Simulation summary

## KLaCu2Sb2S6 (Pmn21), (120) surface
the study of adsorption in HSE06+D4 (starting from r2SCAN+rVV10's structures) results
CO adsorption energy (HSE06+D4): -0.93 eV